Formula, Case, Method, Remark, Result
Mo(NtBu)2(NMe2)2 adsorbed on bare Cu2O(111), "coverage 0.81 per nm², intact", r²SCAN+rVV10, -, energy cost of deforming the surface to its adsorbed geometry 1.14 eV; E_def(adsorbate) 2.24 eV; interaction energy of the deformed adsorbate and surface -6.92 eV; nonlocal dispersion contribution to the adsorption energy -1.22 eV
butanal adsorbed on bare β-Mo2N(001), "coverage 0.69 per nm², intact", r²SCAN+rVV10, "the surface is metastable, as it has a lower form", energy cost of deforming the surface to its adsorbed geometry 0.38 eV; E_def(adsorbate) 2.10 eV; interaction energy of the deformed adsorbate and surface -4.89 eV; nonlocal dispersion contribution to the adsorption energy -0.52 eV
"GaCl3 adsorbed on hydroxylated monoclinic HfO2(-111), with 2.3 terminal OH and 2.3 bridging OH per nm²", "coverage 0.76 per nm², intact", r²SCAN+rVV10, -, energy cost of deforming the surface to its adsorbed geometry 1.14 eV; E_def(adsorbate) 0.81 eV; interaction energy of the deformed adsorbate and surface -4.66 eV; nonlocal dispersion contribution to the adsorption energy -0.43 eV; ΔZPVE upon adsorption 0.04 eV; top harmonic vibrational wavenumber of the adsorbate 412 cm^-1
NMe3 adsorbed on bare NiAl(110), "coverage 1.08 per nm², intact", r²SCAN+rVV10, -, energy cost of deforming the surface to its adsorbed geometry 0.19 eV; E_def(adsorbate) 0.06 eV; interaction energy of the deformed adsorbate and surface -1.36 eV; nonlocal dispersion contribution to the adsorption energy -0.35 eV
"Hf(OEt)4 adsorbed on Si(100)-(2×1), with one OH and one H on each dimer, and every OH on the same side of the row", "coverage 0.42 per nm², intact", r²SCAN+rVV10, "partly dissociated, with a bond stretched by over 18%; a bond of the surface opens", energy cost of deforming the surface to its adsorbed geometry 2.12 eV; E_def(adsorbate) 2.20 eV; interaction energy of the deformed adsorbate and surface -5.89 eV; nonlocal dispersion contribution to the adsorption energy -0.76 eV
H2S adsorbate on a substrate-free WSe2 monolayer, "coverage 0.66 per nm², intact", r²SCAN+rVV10, -, energy cost of deforming the surface to its adsorbed geometry 0.00 eV; E_def(adsorbate) 0.00 eV; interaction energy of the deformed adsorbate and surface -0.16 eV; nonlocal dispersion contribution to the adsorption energy -0.11 eV; ΔZPVE upon adsorption 0.02 eV; top harmonic vibrational wavenumber of the adsorbate 2695 cm^-1
"atomic F adsorbed on GaN(0001), with NH2 on three in four of the top Ga atoms and NH3 on the rest", coverage 0.95 per nm², r²SCAN+rVV10, "the slab has an unscreened polarization field; at best metastable, as a reacted form is lower in r2SCAN+rVV10", energy cost of deforming the surface to its adsorbed geometry 1.44 eV; interaction energy of the deformed adsorbate and surface -3.55 eV; nonlocal dispersion contribution to the adsorption energy -0.05 eV; ΔZPVE upon adsorption 0.05 eV; top harmonic vibrational wavenumber of the adsorbate 347 cm^-1
BCl3 adsorbed on bare RuAl(110), "coverage 1.00 per nm², intact", r²SCAN+rVV10, "at best metastable, as a reacted form is lower in r2SCAN+rVV10", energy cost of deforming the surface to its adsorbed geometry 0.06 eV; E_def(adsorbate) 0.01 eV; interaction energy of the deformed adsorbate and surface -0.92 eV; nonlocal dispersion contribution to the adsorption energy -0.34 eV; ΔZPVE upon adsorption 0.02 eV; top harmonic vibrational wavenumber of the adsorbate 968 cm^-1
1-dimethylamino-2-propanol adsorbed on α-cristobalite SiO2(101) with 4.9 single silanols per nm², "coverage 0.61 per nm², intact", r²SCAN+rVV10, -, energy cost of deforming the surface to its adsorbed geometry 0.39 eV; E_def(adsorbate) 0.14 eV; interaction energy of the deformed adsorbate and surface -1.76 eV; nonlocal dispersion contribution to the adsorption energy -0.35 eV
SiH4 on GaAs(100)(2×2) terminated by As dimers carrying one H per dimer, "coverage 0.78 per nm², intact", r²SCAN+rVV10, -, energy cost of deforming the surface to its adsorbed geometry 0.00 eV; E_def(adsorbate) 0.00 eV; interaction energy of the deformed adsorbate and surface -0.25 eV; nonlocal dispersion contribution to the adsorption energy -0.16 eV; ΔZPVE upon adsorption 0.03 eV; top harmonic vibrational wavenumber of the adsorbate 2240 cm^-1
"TiCl4 on the bare Y2O3(111) surface, bixbyite structure", "coverage 0.52 per nm², intact", r²SCAN+rVV10, "at best metastable, as a reacted form is lower in r2SCAN+rVV10", energy cost of deforming the surface to its adsorbed geometry 1.96 eV; E_def(adsorbate) 2.88 eV; interaction energy of the deformed adsorbate and surface -8.54 eV; nonlocal dispersion contribution to the adsorption energy -0.48 eV; ΔZPVE upon adsorption 0.02 eV; top harmonic vibrational wavenumber of the adsorbate 808 cm^-1
"W(NtBu)2(NMe2)2 adsorbed on Ru(0001), with a quarter layer of O in hcp hollows (2×2)", "coverage 0.57 per nm², intact", r²SCAN+rVV10, -, energy cost of deforming the surface to its adsorbed geometry 1.17 eV; E_def(adsorbate) 3.72 eV; interaction energy of the deformed adsorbate and surface -8.14 eV; nonlocal dispersion contribution to the adsorption energy -1.81 eV
Mo(NMe2)4 adsorbed on bare Cu(111), "coverage 0.67 per nm², intact", r²SCAN+rVV10, -, energy cost of deforming the surface to its adsorbed geometry 0.36 eV; E_def(adsorbate) 2.61 eV; interaction energy of the deformed adsorbate and surface -4.86 eV; nonlocal dispersion contribution to the adsorption energy -1.22 eV
HfCl4/a-InGaZnO4 with 6.9 surface OH groups per nm², "coverage 0.86 per nm², intact", r²SCAN+rVV10, "one small patch, and a learned potential made the glass; the surface is metastable, as it has a lower form; a bond of the surface opens", energy cost of deforming the surface to its adsorbed geometry 2.42 eV; E_def(adsorbate) 2.05 eV; interaction energy of the deformed adsorbate and surface -7.46 eV; nonlocal dispersion contribution to the adsorption energy -0.59 eV; ΔZPVE upon adsorption 0.02 eV; top harmonic vibrational wavenumber of the adsorbate 330 cm^-1
"NO adsorbed on TiN(111), with a full layer of O in the places of the next N, and H on one O in three", "coverage 1.08 per nm², intact", r²SCAN+rVV10, an idealized termination; a bond of the surface opens, energy cost of deforming the surface to its adsorbed geometry 3.72 eV; E_def(adsorbate) 2.12 eV; interaction energy of the deformed adsorbate and surface -7.99 eV; nonlocal dispersion contribution to the adsorption energy -0.02 eV; ΔZPVE upon adsorption 0.05 eV; top harmonic vibrational wavenumber of the adsorbate 963 cm^-1
"SiMe4 adsorbed on hydroxylated monoclinic ZrO2(-111), with 4.5 bridging OH per nm²", "coverage 0.75 per nm², intact", r²SCAN+rVV10, -, energy cost of deforming the surface to its adsorbed geometry 0.01 eV; E_def(adsorbate) 0.03 eV; interaction energy of the deformed adsorbate and surface -0.64 eV; nonlocal dispersion contribution to the adsorption energy -0.36 eV
"MoO2Cl2 adsorbed on Ge(100)-(2×1), with one Cl on each dimer atom", "coverage 0.78 per nm², intact", r²SCAN+rVV10, -, energy cost of deforming the surface to its adsorbed geometry 0.17 eV; E_def(adsorbate) 0.03 eV; interaction energy of the deformed adsorbate and surface -0.62 eV; nonlocal dispersion contribution to the adsorption energy -0.36 eV; ΔZPVE upon adsorption 0.02 eV; top harmonic vibrational wavenumber of the adsorbate 1028 cm^-1
"Hf(NMe2)4 adsorbed on Ir(111), with a quarter layer of O in fcc hollows (2×2)", "coverage 0.98 per nm², intact", r²SCAN+rVV10, -, energy cost of deforming the surface to its adsorbed geometry 0.74 eV; E_def(adsorbate) 3.18 eV; interaction energy of the deformed adsorbate and surface -7.67 eV; nonlocal dispersion contribution to the adsorption energy -1.53 eV
"SiH4 on H-terminated Si0.5Ge0.5(100)-(2×1), with one H per dimer atom", "coverage 0.82 per nm², intact", r²SCAN+rVV10, one random arrangement of the alloy, energy cost of deforming the surface to its adsorbed geometry 0.00 eV; E_def(adsorbate) 0.00 eV; interaction energy of the deformed adsorbate and surface -0.20 eV; nonlocal dispersion contribution to the adsorption energy -0.14 eV; ΔZPVE upon adsorption 0.03 eV; top harmonic vibrational wavenumber of the adsorbate 2238 cm^-1
CO2 on an unsupported h-BN monolayer, "coverage 0.74 per nm², intact", r²SCAN+rVV10, -, energy cost of deforming the surface to its adsorbed geometry 0.00 eV; E_def(adsorbate) 0.00 eV; interaction energy of the deformed adsorbate and surface -0.18 eV; nonlocal dispersion contribution to the adsorption energy -0.11 eV; ΔZPVE upon adsorption 0.01 eV; top harmonic vibrational wavenumber of the adsorbate 2404 cm^-1
"EtOH adsorbed on bare cubic TaN(100), distorted", "coverage 0.65 per nm², intact", r²SCAN+rVV10, "the thin slab distorts; the surface is metastable, as it has a lower form", energy cost of deforming the surface to its adsorbed geometry 0.09 eV; E_def(adsorbate) 0.05 eV; interaction energy of the deformed adsorbate and surface -1.42 eV; nonlocal dispersion contribution to the adsorption energy -0.30 eV
"GaEt3 adsorbed on hydroxylated anatase TiO2(001), with 4.7 terminal OH per nm²", "coverage 0.78 per nm², intact", r²SCAN+rVV10, the real surface's reconstruction is left out, energy cost of deforming the surface to its adsorbed geometry 0.17 eV; E_def(adsorbate) 0.18 eV; interaction energy of the deformed adsorbate and surface -1.38 eV; nonlocal dispersion contribution to the adsorption energy -0.45 eV
H2 on fluorinated cubic bixbyite In2O3(111) at 10.1 F nm⁻², "coverage 0.56 per nm², intact", r²SCAN+rVV10, one of several forms of this termination, energy cost of deforming the surface to its adsorbed geometry 0.01 eV; E_def(adsorbate) 0.00 eV; interaction energy of the deformed adsorbate and surface -0.20 eV; nonlocal dispersion contribution to the adsorption energy -0.06 eV; ΔZPVE upon adsorption 0.09 eV; top harmonic vibrational wavenumber of the adsorbate 4287 cm^-1
ethyl thiol on an unpassivated aluminum (111) surface, "coverage 0.91 per nm², intact", r²SCAN+rVV10, -, energy cost of deforming the surface to its adsorbed geometry 0.04 eV; E_def(adsorbate) 0.03 eV; interaction energy of the deformed adsorbate and surface -0.63 eV; nonlocal dispersion contribution to the adsorption energy -0.24 eV